{"formula": "bixbyite In2O3", "sg": "Ia-3", "case": "Al on In's site next to Ga on In's site, charge +1, spin 1/2, on the In site with 6 O at a mean 2.18 Å and the In site with 6 O at a mean 2.19 Å, about C1 symmetry, nucleus: O with 1 Al at 2.05 Å, 1 Ga at 2.06 Å and 2 In at 2.30 to 2.36 Å, 2.53 Å from the atom with the most spin", "xc": "HSE06 hybrid DFT", "integrated p spin density inside the atomic PAW sphere [electrons]": 0.101}
{"formula": "O-transfer step from adsorbed CCHCHCHCO to the Pt(111) surface, CCHCHCHCO* → CCHCHCHC* + O*", "xc": "r2SCAN+rVV10//rev-vdW-DF2", "remark": "not checked against measurements", "reaction energy for separately adsorbed reactants and products [eV]": 0.52}
{"formula": "heavily manganese-doped 4H-SiC (P6_3mc) with 1.56% silicon-site substitution (7.6×10²⁰ cm⁻³)", "case": "ordered neutral k-site dopants, 4 C neighbors, undoped-host lattice (r2SCAN), site sym. 3m, w/o SOC", "xc": "TASK on r2SCAN geometries", "remark": "not checked against measurements; another form is close in energy, and other methods may prefer it", "change in VBM energy due to doping, with the host atom cores as reference [eV]": -0.067, "spectral weight retained by the valence band edge [%]": 86, "fraction of the valence band edge state on manganese [%]": 1.3, "VBM spin splitting (minority − majority) [eV]": 0.033, "dopant-induced CB edge shift (host-core reference) [eV]": -0.003, "spectral weight retained by the conduction band edge [%]": 79}
{"formula": "cubic diamond (carbon)", "case": "pair made of substitutional N and substitutional Ge (NC–GeC), charge 0, spin 1/2, about Cs symmetry, nucleus: N with 2 C at 1.43 Å and 1 Ge at 1.73 Å, part of the defect, 2.02 Å from the atom with the most spin", "xc": "r2SCAN on HSE06 geometries", "remark": "in a test radical the isotropic part was over 25% off the all-electron value", "isotropic hyperfine parameter A_iso of ¹⁴N [MHz]": 109, "dipolar hyperfine coupling T of ¹⁴N (A∥ = A_iso + 2T) [MHz]": 9.71}
{"formula": "amorphous 1:1:2 indium-gallium-zinc oxide", "case": "Ga atom (bonded to 4 O at 1.84 to 1.95 Å), defect-free, melt-quenched sample 8", "xc": "r2SCAN with semicore states", "remark": "such values missed their lab check; a learned potential made the glass", "⁷¹Ga C_Q [MHz]": -22.5}
{"formula": "zinc-blende gallium arsenide", "case": "Cr on the Ga site (CrGa), charge 0, spin 3/2, about C3v symmetry, nucleus: As with 4 Ga at 2.45 to 2.46 Å, 6.18 Å from the atom with the most spin, mean of 6 alike", "xc": "HSE06 hybrid DFT", "net spin within the atom's Voronoi cell [electrons]": -0.017, "integrated p spin density inside the atomic PAW sphere [electrons]": -0.010}
{"formula": "amorphous 3:2:1 indium-gallium-zinc oxide", "case": "In atom (bonded to 6 O; 3.64 Å from the defect) at an O vacancy (charge 0; the missing O was bonded to 3 In and 1 Ga; nearest metals Ga at 1.6 Å, In at 2.0 Å, In at 2.6 Å, In at 2.6 Å and In at 3.6 Å)", "xc": "LAK on r2SCAN geometries", "remark": "such values missed their lab check, which had only other elements; a learned potential made the glass", "¹¹⁵In quadrupolar coupling constant C_Q [MHz]": -179}
{"formula": "aqueous-phase reaction of H3PO4, aided by H3O⁺, with the silicon nitride model compound Si(NHSiH3)2(OH)-NHSiH3 to break the Si–N bond", "case": "3 additional explicit water molecules, 1 M preassociated etchant, associative pathway", "xc": "LC-ωPBE-D3(BJ)/SMD//B3LYP-D4", "remark": "this method missed its lab check; the change with temperature is unreliable; ωB97M-V's Si-N barriers are far below those from measured etch rates", "log10 of the Eyring rate constant per bond (s⁻¹) at 80 °C and 1 M preassociated etchant": 5.3, "log10 of the Eyring rate constant per bond (s⁻¹) at 160 °C and 1 M preassociated etchant": 4.7}
{"formula": "amorphous Si2N2O surface with 1.7 NH2/nm², 3.4 OH/nm² and 3.4 NH/nm²", "case": "etch step (*NH)2(*O)Si(OH) + H2O(g) + H2O(g) → (*NH)2Si(OH)2 + *OH + H2O(g) (H2O breaking the Si-O back bond, with a second H2O as the proton's relay), at the Si atom initially bonded to two O (1.62, 1.66 Å) and two N (1.70, 1.73 Å), 1.66 Å bond cleaved, 1.18 nm² surface cell", "xc": "RPBE//r2SCAN+rVV10", "remark": "r2SCAN+rVV10 missed its lab check on barriers; its edge-sharing tetrahedra may be unusually reactive; one patch of a glass that a learned potential made; one site of one small amorphous model; the surface is metastable, as it has a lower form", "activation energy from the adsorbed state [eV]": 2.63, "transition-state energy relative to the separated reactants [eV]": 1.98, "backward activation energy Ea,b (adsorbed products as reference) [eV]": 2.20}
{"formula": "amorphous 5:1:3 indium-gallium-zinc oxide", "case": "O atom (bonded to 1 Ga and 2 Zn; 3.61 Å from the defect) at an O vacancy holding one H (charge -1; as H on metal; the missing O was bonded to 4 In; nearest metals In at 1.7 Å, In at 1.8 Å, In at 2.2 Å, In at 2.4 Å and Zn at 3.2 Å)", "xc": "HSE06 on r2SCAN geometries", "remark": "such values missed their lab check; a learned potential made the glass; it may ionize in a larger cell; metals trap two of the electrons, and in HSE06 such forms are almost never as stable as charge +1", "nuclear quadrupole coupling constant C_Q of ¹⁷O [MHz]": 5.40}
{"formula": "cubic La2O3", "sg": "Ia-3", "case": "interstitial K", "xc": "r2SCAN meta-GGA", "remark": "this charge state isn't settled", "nearest-neighbor K-O distance (charge state 0) [Å]": 2.57}
{"formula": "monoclinic hafnium oxide", "sg": "P21/c", "case": "pair made of Nb on the Hf site and Ca on the Hf site (NbHf–CaHf), charge -1, atom: Nb with 7 O at 1.87 to 2.28 Å, part of the defect", "xc": "r2SCAN ΔSCF", "remark": "such values missed their lab check, which had only other elements", "Nb 3d core-level binding energy shift relative to substitutional Nb on the Hf site in charge state +1 [eV]": -0.61, "initial-state component of the Nb 3d XPS chemical shift, referenced to niobium substituting for hafnium in the +1 charge state [eV]": -0.66, "Nb 3d XPS shift due to final-state effects (referenced to niobium substituting for hafnium in the +1 charge state) [eV]": 0.05}